At the scalar-relativistic ωB97M-V level, a single gas-phase pair of neutral B and Ar atoms (lowest potential curve found, separated-atom asymptote set to zero) (remark: not checked against measurements) shows an interatomic potential at 0.07 Å of 11575.1 eV, an interatomic potential at 0.1 Å of 6864.9 eV, an interatomic potential at 0.125 Å of 4838.8 eV, an interatomic potential at 0.15 Å of 3594.4 eV, an interatomic potential at 0.2 Å of 2190.8 eV and an interatomic potential at 0.25 Å of 1429.5 eV.
At the scalar-relativistic MP2 level, a single gas-phase pair of neutral P and Xe atoms (lowest potential curve found, separated-atom asymptote set to zero) (remark: not checked against measurements) shows an interatomic potential at 1 Å of 157.9 eV, an interatomic potential at 1.1 Å of 110.6 eV, an interatomic potential at 1.2 Å of 77.67 eV, an interatomic potential at 1.3 Å of 54.08 eV, an interatomic potential at 1.4 Å of 37.31 eV and an interatomic potential at 1.5 Å of 25.60 eV.
According to scalar-relativistic MP2, an isolated pair of neutral O and Ge atoms (lowest electronic state found, relative to the separate atoms) (remark: not checked against measurements) has an interatomic potential at 0.45 Å of 700.2 eV, an interatomic potential at 0.5 Å of 508.8 eV, an interatomic potential at 0.6 Å of 285.3 eV, an interatomic potential at 0.7 Å of 169.8 eV, an interatomic potential at 0.8 Å of 102.3 eV and an interatomic potential at 0.9 Å of 58.15 eV.
At the scalar-relativistic PBE0 level, a single gas-phase pair of neutral S and Cu atoms (lowest potential curve found, separated-atom asymptote set to zero) (remark: not checked against measurements) shows an interatomic potential at 0.5 Å of 890.7 eV, an interatomic potential at 0.6 Å of 504.8 eV, an interatomic potential at 0.7 Å of 277.8 eV, an interatomic potential at 0.8 Å of 157.1 eV, an interatomic potential at 0.9 Å of 92.90 eV and an interatomic potential at 1 Å of 57.02 eV.
According to scalar-relativistic MP2, an isolated pair of neutral Ar and Kr atoms (lowest electronic state found, relative to the separate atoms) (remark: the same calculation in r2SCAN missed its lab check on noble gases' repulsion below 80 eV) has an interatomic potential at 0.4 Å of 2359.2 eV, an interatomic potential at 0.45 Å of 1719.7 eV, an interatomic potential at 0.5 Å of 1248.4 eV, an interatomic potential at 0.6 Å of 711.2 eV, an interatomic potential at 0.7 Å of 445.3 eV and an interatomic potential at 0.8 Å of 295.5 eV.
According to scalar-relativistic LDA, a single gas-phase pair of neutral Kr and Cd atoms (lowest potential curve found, separated-atom asymptote set to zero) (remark: not checked against measurements) has an interatomic potential at 3.5 Å of -0.049 eV.
At the scalar-relativistic Hartree-Fock level, a single gas-phase pair of neutral V and Te atoms (lowest potential curve found, separated-atom asymptote set to zero) (remark: not checked against measurements) shows an interatomic potential at 0.3 Å of 7727.9 eV, an interatomic potential at 0.35 Å of 5219.5 eV, an interatomic potential at 0.4 Å of 3667.5 eV, an interatomic potential at 0.45 Å of 2666.4 eV, an interatomic potential at 0.5 Å of 1972.1 eV and an interatomic potential at 0.6 Å of 1082.9 eV.
According to scalar-relativistic PBE0, a single gas-phase pair of neutral Br and Pd atoms (lowest potential curve found, separated-atom asymptote set to zero) (remark: not checked against measurements) has an interatomic potential at 2.2 Å of -2.452 eV.